Compound  Space group  Method  Remark  Enthalpy of mixing ΔH_mix from the P1 end members SbPS and BiPS [meV/atom]
BiSb3P4S4  P1  r2SCAN+D3(BJ)  doubtful: the reference from which the result counts may be unsound  0.220